Calculated properties

We ran r2SCAN on Ru-99 Mossbauer data on RuLa2Ge2 in C2/m and found that its δ(Ru) relative to metallic Ru is -0.43 mm/s, its Mössbauer quadrupole coupling of ruthenium is -0.26 mm/s, its principal component of the electric field gradient at the ruthenium site is -3.31 ×10²¹ V/m² and its EFG asymmetry parameter η at the Ru site is 0.31.
When the 99Ru Mössbauer spectrum of Ba3HoRu2O9 in P63/mmc is calculated with r2SCAN, the δ(Ru) relative to metallic Ru is -0.07 mm/s, the Mössbauer quadrupole coupling of ruthenium is -0.74 mm/s, the principal component of the electric field gradient at the ruthenium site is -9.53 ×10²¹ V/m² and the EFG asymmetry parameter η at the Ru site is 0.00.
When Ru-99 Mossbauer data on Pt5RuSc6 in Cmmm is calculated with r2SCAN, the δ(Ru) relative to metallic Ru is -0.14 mm/s.
When Ru-99 Mossbauer data on Pt12RuMn3 in P4/mmm is calculated with r2SCAN, the δ(Ru) relative to metallic Ru is -0.43 mm/s, the Mössbauer quadrupole coupling of ruthenium is 0.11 mm/s, the principal component of the electric field gradient at the ruthenium site is 1.44 ×10²¹ V/m² and the EFG asymmetry parameter η at the Ru site is 0.00.
We ran r2SCAN on Ru-99 Mossbauer data on GaRuNiZr in F-43m and found that its δ(Ru) relative to metallic Ru is -0.27 mm/s and its Mössbauer quadrupole coupling of ruthenium is 0.00 mm/s.
When the 99Ru Mössbauer spectrum of Ni9RuGa2 in P4/mmm is calculated with r2SCAN, the δ(Ru) relative to metallic Ru is -0.03 mm/s, the Mössbauer quadrupole coupling of ruthenium is 0.12 mm/s, the principal component of the electric field gradient at the ruthenium site is 1.55 ×10²¹ V/m² and the EFG asymmetry parameter η at the Ru site is 0.00.
When Ru-99 Mossbauer data on Ru4HoB4 in I4_1/acd is calculated with r2SCAN, the δ(Ru) relative to metallic Ru is -0.21 mm/s, the Mössbauer quadrupole coupling of ruthenium is -0.44 mm/s, the principal component of the electric field gradient at the ruthenium site is -5.68 ×10²¹ V/m² and the EFG asymmetry parameter η at the Ru site is 0.87.
We ran r2SCAN on Ru-99 Mossbauer data on Ga3Ru2Li in Cmmm and found that its δ(Ru) relative to metallic Ru is -0.59 mm/s, its Mössbauer quadrupole coupling of ruthenium is -0.13 mm/s, its principal component of the electric field gradient at the ruthenium site is -1.71 ×10²¹ V/m² and its EFG asymmetry parameter η at the Ru site is 0.09.
We ran r2SCAN on the 99Ru Mössbauer spectrum of Ti3MoRu in Cmcm and found that its δ(Ru) relative to metallic Ru is 0.11 mm/s, its Mössbauer quadrupole coupling of ruthenium is 0.09 mm/s, its principal component of the electric field gradient at the ruthenium site is 1.16 ×10²¹ V/m² and its EFG asymmetry parameter η at the Ru site is 0.37.
When Ru-99 Mossbauer data on GaZnRu2Sc4 in R-3m is calculated with r2SCAN, the δ(Ru) relative to metallic Ru is 0.08 mm/s, the Mössbauer quadrupole coupling of ruthenium is 0.00 mm/s, the principal component of the electric field gradient at the ruthenium site is -0.057 ×10²¹ V/m² and the EFG asymmetry parameter η at the Ru site is 0.00.
We ran r²SCAN+rVV10 on the 99Ru Mössbauer spectrum of BaRuSb2 in Cmcm and found that its δ(Ru) relative to metallic Ru is -0.48 mm/s, its Mössbauer quadrupole coupling of ruthenium is 0.08 mm/s, its principal component of the electric field gradient at the ruthenium site is 0.97 ×10²¹ V/m² and its EFG asymmetry parameter η at the Ru site is 0.09.
When Ru-99 Mossbauer data on IrRuLuBa3O9 in P6_3mc is calculated with r2SCAN, the δ(Ru) relative to metallic Ru is 0.01 mm/s, the Mössbauer quadrupole coupling of ruthenium is 0.21 mm/s, the principal component of the electric field gradient at the ruthenium site is 2.73 ×10²¹ V/m² and the EFG asymmetry parameter η at the Ru site is 0.14.